Computed values

TlPb2YCl8 [P2/m]
functional: r2SCAN+rVV10
calculated spin-orbit-corrected direct band-gap energy: 3.24 eV